First-principles data

| compound | symmetry | system | functional | electronic DOS in a window of about ±0.2 eV centered on the Fermi energy [states/eV per atom] | spin polarization near EF [%] | maximum site-projected spin moment [μB] | strain energy per atom [meV per atom] | average of the two in-plane principal stresses (tension taken as positive) [GPa] |
|---|---|---|---|---|---|---|---|---|
| stannite Cu2MnSnSe4 | I-42m | +2% biaxial strain in the (001) plane, other dimensions held | r2SCAN meta-GGA | 0.047 | 65.36 | 4.453 | 7.453 | 2.414 |